Simulation summary

Formula & Symmetry & System & Method & CBM depth below vacuum [eV] \\
\hline
cubic double perovskite Sr₂MgWO₆ (100) & - & Sr₂O₂ termination above MgWO₄, from the bulk band edges & r²SCAN & 1.60 \\
Y₂Cu(SO₄)₂(TeO₃)₂ (001) & No. 2 & Y termination above O, from the bulk band edges & HSE & 3.82 \\
Ba₂FeO₄ (001) & No. 14 & Ba termination above O, from the bulk band edges & HSE & 1.95 \\
layered antiperovskite Na₄OI₂ (100) & - & Na₄OI₂ termination above Na₄OI₂, from the bulk band edges & r²SCAN & 1.58 \\